Simulation summary

[PBEsol on HSE06 geometries] rutile TiO2 (P4_2/mnm), Rh incorporated on the Ti sublattice (Rh_Ti), charge +1, spin 1, about Cs symmetry, nucleus: Rh with 6 O at 1.82 to 1.99 Å, part of the defect and with the most spin (remark: transition-metal guests' couplings missed their lab check; the orbital term is left out, and may be large): isotropic ¹⁰³Rh hyperfine coupling a = 22.6 MHz, axial ¹⁰³Rh hyperfine coupling b (A∥ = a + 2b) = -8.77 MHz
[hybrid DFT (HSE06)] model 4 of SiO2 on polar 4H-SiC surfaces, C atom (bonded to 1 C at 1.61 Å and 3 Si at 1.89 to 1.94 Å; 1.3 Å from the defect's centre; 1.2 Å into the 4H-SiC from the interface at the Si face (0001) of 4H-SiC) at a regular C-C bond with added 2 H (charge 0; 0.6 Å into the 4H-SiC from the interface at the Si face (0001) of 4H-SiC) in a stack (remark: one small model of the interface; the named bond stays whole, and another breaks): intrinsic-atomic-orbital (IAO) charge of C (ground state) = -0.81 e
[hybrid DFT (HSE06)] a regular Si-Si bond with added NH near the interface of SiO2 on Si0.75Ge0.25(001) strained to Si, 1.6 Å into the Si0.75Ge0.25 from interface 1 (remark: one site in one model; a lower structure may be missing; not checked against measurements): binding energy (positive if bound) relative to a free NH radical (charge 0 before and after) = 4.65 eV, binding energy (positive if bound) relative to a free NH radical (Fermi level at the VBM of Si0.75Ge0.25) = 4.65 eV, binding energy (positive if bound) relative to a free NH radical (Fermi level at mid-gap of Si0.75Ge0.25) = 4.65 eV, binding energy (positive if bound) relative to a free NH radical (Fermi level at the CBM of Si0.75Ge0.25) = 4.65 eV
[rev-vdW-DF2] clean Ir(111), band of the bend of CH bonded to two C and Pt (mixed with the bend of CH bonded to two C and Ir; the 4th highest in wavenumber of 4 such; one mode per cell) at the reacting site after the step Pt(MeCp)Me3 → Pt(MeCp)Me2* + Me*, 1.0 nm² cell (remark: such values missed their lab check in r2SCAN+rVV10; other bonds also changed, which the equation doesn't show; the product may have lower forms): harmonic wavenumber = 840 cm-1
[HSE06 ΔSCF on r2SCAN+rVV10 geometries] hydroxylated hexagonal La2O3(0001), with 10.0 OH per nm², C atom (in CHO2; bonded to H and 2 O) of reacted HCOOH (split into CHO2 (on La) and H (on O)), coverage 0.83 per nm² (remark: its lab check passed, but had no case like this; one of several forms of this termination; the surface is metastable, as it has a lower form; other products may be lower; a little less sure, as it converged slowly): core-level C 1s binding energy (from the vacuum level of the adsorbate-free surface, calibrated to one measured line) = 292.16 eV
[ωB97M-V//r2SCAN+rVV10] hydroxyl-covered β-Ga2O3(010) surface bearing 5.8 terminal and 5.8 bridging OH groups nm⁻², reaction OH* + HCOOH → O2CH* + H2O (surface group's replacement), 1.37 nm² cell (remark: not checked against measurements; no saddle was found; the barrier from the intact adsorbed state is unknown): overall barrier (largest rise from any state to a later one, desorption included) = 0.60 eV
[binary-encounter-Bethe (BEB) theory on G0W0 levels//ωB97X-D3(BJ)] gaseous P2, name: diphosphorus (remark: not checked against measurements): electron-impact ionization rate coefficient (Maxwellian electrons, kT = 2 eV) = 3.4e-16 m³/s, electron-impact ionization rate coefficient (Maxwellian electrons, kT = 3 eV) = 2.7e-15 m³/s, electron-impact ionization rate coefficient (Maxwellian electrons, kT = 5 eV) = 1.5e-14 m³/s, electron-impact ionization rate coefficient (Maxwellian electrons, kT = 10 eV) = 6.9e-14 m³/s
[transition-state theory on r2SCAN+rVV10] Na_1 on monolayer MoSe2 (remark: this method missed its lab check on barriers; may depend on the cell and k-mesh): rate per path of hopping in the easiest direction (25 °C) = 3.9e+10 s⁻¹, rate per path of hopping in the easiest direction (100 °C) = 9e+10 s⁻¹
[DFT-PBEsol] Nb (Im-3m), Pt on Nb's site at the 1/2⟨111⟩ screw dislocation, Burgers vector 1/2⟨111⟩, line along ⟨111⟩, one defect per 8.5 Å of line (remark: the same calculation in r2SCAN missed its lab check in other metals; only the best place tried, as it's hardly bound or is repelled): binding energy to the dislocation (positive if they attract) = -0.10 eV
[harmonic transition-state theory on RPBE//rev-vdW-DF2] elementary step Co(CO)3(NO)* ⟶ Co(CO)2(NO)* + CO* on CoSi2(111) (Si termination) precovered with 3.6 CO/nm², 1.12 nm² cell (remark: may be too fast, as any rise to the separated fragments isn't counted; the reactant is unbound in this method, so this means little): log10 of the forward rate constant in s⁻¹ (200 °C) = 8.4, log10 of the forward rate constant in s⁻¹ (300 °C) = 9.2, log10 of the forward rate constant in s⁻¹ (400 °C) = 9.8
[r2SCAN with half a core hole] a-InGaZnO (In:Ga:Zn = 1:3:6), O atom (neighbours Zn at 1.90 Å (which has 4 O), Zn at 1.97 Å (4 O), In at 2.11 Å (6 O)), defect-free, quenched sample 8, 1 eV broadening, energy scale calibrated to ZnO's measured peak (remark: not checked against measurements; a learned potential made the glass): peak cross-section of the O K-edge absorption (1st of 2 peaks) = 1.05 Mb, peak cross-section of the O K-edge absorption (2nd of 2 peaks) = 0.95 Mb
[PBE0-D3(BJ)//ωB97X-D3(BJ)] gas-phase proton-transfer reaction Si(CH3)2(OH)2 + H2O → Si(CH3)(OH)3 + CH4: reaction enthalpy at 298 K = -108.6 kJ/mol